MgPb4Se5 (space group C2/m), neutral selenium-on-lead antisite defect (site 1 of 2), 30-site supercell, all Δμ = 0 relative to the elemental phases by LDA (remark: doubtful: it includes the strain energy of another functional's geometry) -> E_f 2.2 eV
In5GaP4Sb2 (space group C222), neutral phosphorus self-interstitial, 24-site supercell, all Δμ = 0 relative to the elemental phases by r²SCAN+SOC (remark: doubtful) -> E_f 2.6 eV
NaCrSe2 (space group R3m) by GGA-PBEsol -> effective mass of electrons 0.35 mₑ
BaOsF6 (space group R-3) by r²SCAN -> ΔE_f -2.8 eV per atom